BaAu2P4 (barium gold phosphide) [Fddd], +2% biaxial strain in the (010) plane, other dimensions held
functional: GGA-PBEsol
computed energy band gap: 0.22 eV

MnHfCl6 [R-3]
functional: HSE06
atomic volume: 25.3 Å³/atom